DFT results

SnGeSeTe in P4mm, (110) surface, 11.8 Å film; PBEsol; ionization potential 4.37 eV